Calculated properties

Crystal, Case, Theory, Remark, "Solute segregation energy, referenced to a substitutional site in bulk CoSi2 (negative values favour segregation) [eV]"
C substituting for Si at the Σ3 (112)[1-10] symmetric tilt grain boundary in fluorite CoSi2, "substituting for Si 0.7 Å from the boundary plane, one solute atom per 1.04 nm²", r2SCAN meta-GGA, not checked against measurements, -0.17